Computed values

| Crystal | Case | Theory | Remark | Result |
|---|---|---|---|---|
| W(110) (clean surface) | dimethylbis(methylcyclopentadienyl)hafnium adsorbed on a full inhibitor layer of bis(dimethylamino)dimethylsilane (bound by SiMe2(NMe2)2 → SiC4H12N* + C2H6N*; 1.3 per nm²), less one molecule per cell,, 1.48 nm² surface unit cell | transition-state theory on r²SCAN+rVV10 | not checked against measurements; the inhibitors move aside, over an unknown barrier; with estimated vibrations | Arrhenius desorption activation energy of the intact molecule at 250 °C 2.25 eV; log10 of the pre-exponential factor for molecular desorption in s⁻¹ at 250 °C 20.1; common logarithm of k$_{des}$ in s⁻¹ for the molecularly adsorbed species leaving intact at 150 °C -6.6; common logarithm of k$_{des}$ in s⁻¹ for the molecularly adsorbed species leaving intact at 250 °C -1.5; common logarithm of k$_{des}$ in s⁻¹ for the molecularly adsorbed species leaving intact at 350 °C 2.0 |
| bare Mo(110) | reaction Si(NCO)4 → Si(NCO)3* + NCO* at a full inhibitor layer of butanethiol (bound by BuSH → C4H9S* + ½ H2; 5.9 per nm²), 1.54 nm² cell | r²SCAN+rVV10 | not checked against measurements; the inhibitors move aside, over an unknown barrier; the top may be a constrained point on the way into the layer | ΔE$_{TS}$ (vs. separated reactants) 2.65 eV; TS energy on the inhibited surface relative to that on the uninhibited surface, each at its best site 6.84 eV |